| Compound | Functional | Valence offset (film less substrate) [eV] | Conduction offset (film less substrate) [eV] |
|---|---|---|---|
| Pnna GeAsSe(001) on I-42d SiO2(110) | r²SCAN+rVV10 with HSE06 band edges | 3.82 | -1.80 |
| rhombohedral Bi2Te3(0001)/orthorhombic ZnGeN2(010) heterointerface | r²SCAN+rVV10 with HSE06 band edges | 0.91 | -2.27 |